Calculated properties

According to GGA-PBE, In substituting for Si (4-fold site) in Ge3Si3N8 [Imm2] (1 in 6) has a unit cell dimension a of 5.747 Å, a b of 5.802 Å, a unit-cell parameter c of 8.222 Å, a mean dopant–neighbour distance over the 4 closest atoms of 2.082 Å and a relative change in mean atomic volume of 5.145 %.
At the GGA-PBE level, a nanosheet of ZrS2 (zirconium disulfide) shows a unit cell dimension a of 3.684 Å, an average nearest-neighbor distance of 2.574 Å, a thickness excluding van der Waals radii of 2.899 Å and a mean S–neighbor distance (3 nearest neighbors) of 2.574 Å.
According to r²SCAN, the In_Zr defect in ordered Hf0.75Zr0.25O2 [No. 111] (substituted fraction x = 1/4) has a unit cell dimension a of 5.086 Å, a unit-cell parameter c of 5.209 Å, a mean dopant–neighbour distance over the 4 closest atoms of 2.101 Å and a relative change in mean atomic volume of 0.734 %.
According to GGA-PBEsol, Mg14MoGa [No. 38] has a unit cell dimension a of 10.07 Å, a b of 6.112 Å and a unit-cell parameter c of 10.76 Å.
At the r²SCAN level, In4PAsSb2 [No. 82] shows a unit cell dimension a of 6.321 Å and a unit-cell parameter c of 12.37 Å.
At the DFT-LDA level, the B_C defect in Si4CGe3 [No. 1] (substituted fraction x = 1/4) shows a unit cell dimension a of 3.630 Å, a b of 6.410 Å, a unit-cell parameter c of 6.434 Å, a mean dopant–neighbour distance over the 4 closest atoms of 2.066 Å and a relative change in mean atomic volume of 0.676 %.
At the r²SCAN level, Al2Rh [No. 123] shows a unit cell dimension a of 4.239 Å and a unit-cell parameter c of 2.784 Å.
According to GGA-PBEsol, GeSi4 [R-3m] has a unit cell dimension a of 3.875 Å and a unit-cell parameter c of 47.34 Å.
At the PBE+D3(BJ) level, the Cl_S defect (site 2 of 7) in ordered WS1.75Se0.25 [No. 156] (Cl doping level: 3.57%) shows a unit cell dimension a of 3.167 Å, a unit-cell parameter c of 24.47 Å, a mean dopant–neighbour distance over the 3 closest atoms of 2.525 Å and a relative change in mean atomic volume of 0.003 %.
At the GGA-PBEsol level, Be3CdS3Se [R3m] shows a unit cell dimension a of 3.590 Å, a unit-cell parameter c of 36.73 Å, a mass density of 3.824 g/cc, an average nearest-neighbor distance of 2.168 Å and a shortest interatomic contact of 2.084 Å.
According to GGA-PBEsol, Pt substituting for Co (site 1 of 2) in TaWCo6 [P-6m2] (5.56% Pt) has a unit cell dimension a of 5.107 Å, a unit-cell parameter c of 4.100 Å, a mean dopant–neighbour distance over the 12 closest atoms of 2.577 Å and a relative change in mean atomic volume of 2.205 %.
According to rev-vdW-DF2, the Sb_Se defect (next to 3 Zr) in ZrMoSe2Te2 [No. 156] (Sb doping level: 25%) has a unit cell dimension a of 3.509 Å, a unit-cell parameter c of 14.04 Å, a mean dopant–neighbour distance over the 3 closest atoms of 3.053 Å and a relative change in mean atomic volume of -0.106 %.
At the PBE+D3(BJ) level, In6Se5S [No. 8] shows a unit cell dimension a of 6.949 Å, a b of 12.03 Å, a unit-cell parameter c of 8.589 Å, a mass density of 5.358 g/cc, an average nearest-neighbor distance of 2.621 Å and a β (conventional cell) of 105.6 degrees.
According to GGA-PBEsol, the As_Sn defect (next to 2 Ge and 2 Sn) in ordered Sn0.5Ge0.25Si0.25 [No. 25] (As doping level: 25%) has a unit cell dimension a of 4.193 Å, a b of 4.242 Å, a unit-cell parameter c of 5.997 Å, a mean dopant–neighbour distance over the 4 closest atoms of 2.605 Å and a relative change in mean atomic volume of -3.304 %.
At the GGA-PBEsol level, PdNiGeSi [No. 26] shows a unit cell dimension a of 3.394 Å, a b of 5.928 Å and a unit-cell parameter c of 5.486 Å.
According to r²SCAN, Zn substituting for In (site 2 of 3) in a sheet of AlIn3Se4 (1 in 9) has a unit cell dimension a of 5.682 Å, a b of 7.969 Å, a thickness excluding van der Waals radii of 3.429 Å, a mean dopant–neighbour distance over the 4 closest atoms of 2.522 Å and an areal strain based on area per atom of -1.643 %.
According to GGA-PBE, the As_C defect in C (carbon) [No. 227] (substituted fraction x = 1/54) has a unit cell dimension a of 3.621 Å, a mean dopant–neighbour distance over the 4 closest atoms of 1.786 Å and a relative change in mean atomic volume of 4.048 %.
According to GGA-PBEsol, PdNi3 [No. 47] has a unit cell dimension a of 2.577 Å, a b of 3.485 Å, a unit-cell parameter c of 5.136 Å, a mass density of 10.17 g/cc, an average nearest-neighbor distance of 2.456 Å and a shortest interatomic contact of 2.393 Å.
Measurements on Cu2O (Pn-3m) find a = 4.263 Å. According to GGA-PBE, Cu2O [Pn-3m] has a unit cell dimension a of 4.308 Å.
At the GGA-PBEsol level, YScN2 [No. 156] shows a unit cell dimension a of 3.300 Å and a unit-cell parameter c of 16.16 Å.
At the DFT-LDA level, the Cu_Mg defect in MgO (magnesium oxide) [No. 136] (substituted fraction x = 1/16) shows a unit cell dimension a of 5.452 Å, a unit-cell parameter c of 3.232 Å, a mean dopant–neighbour distance over the 4 closest atoms of 1.962 Å and a relative change in mean atomic volume of -0.104 %.
At the GGA-PBE level, MgCd2ZnTe4 [No. 1] shows a unit cell dimension a of 4.578 Å, a b of 7.933 Å and a unit-cell parameter c of 7.955 Å.
At the GGA-PBEsol level, Li2TaNbO6 [No. 146] shows a unit cell dimension a of 5.136 Å, a unit-cell parameter c of 13.80 Å, a mass density of 6.064 g/cc, an average nearest-neighbor distance of 1.928 Å and a mean Ta–neighbor distance (6 nearest neighbors) of 1.993 Å.
According to GGA-PBEsol, W substituting for Mo (site 1 of 2) in δ-MoN [P63mc] (1 in 16) has a unit cell dimension a of 5.684 Å, a unit-cell parameter c of 5.626 Å, a mean dopant–neighbour distance over the 6 closest atoms of 2.154 Å and a relative change in mean atomic volume of 0.094 %.
At the PBE+D3(BJ) level, NbPBr [No. 187] (with -0.75% equibiaxial strain applied parallel to (0001)) shows a unit cell dimension a of 3.238 Å and a unit-cell parameter c of 12.62 Å.
At the PBE+D3(BJ) level, WSSe [No. 156] shows a unit cell dimension a of 3.216 Å, a unit-cell parameter c of 24.92 Å, a mass density of 8.777 g/cc, an average nearest-neighbor distance of 2.452 Å and a mean layer spacing of 6.229 Å.
At the GGA-PBEsol level, Cu2MnSn [No. 63] shows a unit cell dimension a of 5.489 Å, a b of 9.613 Å, a unit-cell parameter c of 4.305 Å, a mass density of 8.794 g/cc, an average nearest-neighbor distance of 2.612 Å and a shortest interatomic contact of 2.547 Å.
According to GGA-PBEsol, Zr substituting for La in rock-salt LaAs [Fm-3m] (1 in 27) has a unit cell dimension a of 6.082 Å, a mean dopant–neighbour distance over the 6 closest atoms of 2.854 Å and a relative change in mean atomic volume of -1.412 %.
According to GGA-PBE, the Sc_Zr defect in Hf2ZrTiO8 [No. 121] (substituted fraction x = 1/4) has a unit cell dimension a of 5.060 Å, a unit-cell parameter c of 10.50 Å, a mean dopant–neighbour distance over the 8 closest atoms of 2.247 Å and a relative change in mean atomic volume of -0.027 %.
At the PBE+D3(BJ) level, the Ta_W defect (site 3 of 3) in ordered WS1.5Se0.5 [No. 187] (Ta doping level: 25%) shows a unit cell dimension a of 3.221 Å, a unit-cell parameter c of 24.38 Å, a mean dopant–neighbour distance over the 6 closest atoms of 2.451 Å and a relative change in mean atomic volume of 1.605 %.
As measured, VO2 (P42/mnm) has a = 4.549 Å (tetragonal). At the DFT-LDA level, rutile vanadium dioxide shows a unit cell dimension a of 4.534 Å and a unit-cell parameter c of 2.722 Å.
Measurements on WC (P-6m2) find a = 2.906, c = 2.839 Å (α, hexagonal). According to GGA-PBEsol, hexagonal WC [P-6m2] has a unit cell dimension a of 2.898 Å and a unit-cell parameter c of 2.828 Å.